Computed values

Compound, Symmetry, Theory, Remark, Formation enthalpy [eV atom⁻¹]
AgAlCl₄, I-4, SG4, -, -1.12
Zn2Sn2S3Se, Cm, vdW-DF3-opt1, doubtful: it includes the strain energy of another functional's geometry, -0.57
SrPdAlSi₂, I-4m2, HSE06, doubtful: it includes the strain energy of another functional's geometry, -0.65
Ge2N2O, Cmc21, SevenNet-l3i5 (machine-learned potential), -, -0.57
Rb₂MgCl₂Br₂, I4/mmm, SCAN+rVV10, -, -2.20
In₂SbBi, P-4m2, LDA, -, -0.01
Sc₂SbAsSe₆, Pm, N12, doubtful: it includes the strain energy of another functional's geometry, -0.83
CuC₂N₂Se₂, P-1, r²SCAN+D3(BJ), -, 0.33
ZrIr₂Li, P4/mmm, vdW-DF2, -, -0.73
Cu₂AgSbTe₄, C2/m, PBEsol, -, 0.02
NaSrP, F-43m, TM, -, -0.79
InSc₂Hf, P4/mmm, r²SCAN+SOC, -, -0.29
In₃AsSb₂, I-4m2, LDA, doubtful: it includes the strain energy of another functional's geometry, -0.10
SrLuCuSe₃, Cmcm, r2SCAN, -, -1.76
V₆PtNi, Pm-3, r2SCAN, -, -0.32
RaCaSe₂, R-3m, r2SCAN, -, -2.22
SnZnSeTe, P63mc, MS1, doubtful: it includes the strain energy of another functional's geometry, -0.32
Ga5AlN2Sb4, P3m1, PET-OMAD-S (machine-learned potential), -, 0.15
TiVSn2O8, Immm, PBEsol, -, -2.21
BaLa₂Co, R3m, rev-vdW-DF2, doubtful: it includes the strain energy of another functional's geometry, -0.06
La₂CoGe, R3m, PET-OMat-S (machine-learned potential), -, -0.46
Ba₂LaRuO₆, R-3, HSE06, not the ground state, -2.46
AlPS₂Se₂, C2, WC, -, -0.46
YLuZnIn, I4/mmm, PBEsol, -, -0.43
Ca₂IrNi, R3m, MACE-MPA-0 (machine-learned potential), doubtful: it includes the strain energy of another functional's geometry, -0.27
VMoSi₂, Pmm2, PET-OMAD-S (machine-learned potential), -, -0.35
Hg₂Cd₃S₄Se, R3m, optB86b-vdW, doubtful: it includes the strain energy of another functional's geometry, -0.47
TiSn₅In₂O₂, I4/mmm, r2SCAN, -, -0.34
NiInGe, F-43m, LAK, -, -0.05
Cd₂PbSSeTe, I4mm, PET-MAD-S 1.6 (machine-learned potential), -, -0.58
PdNi₂In, P4/mmm, BLYP, -, -0.10
ordered Ta₀.₅Nb₁.₅Au, Amm2, PET-OMAD-S (machine-learned potential), -, -0.12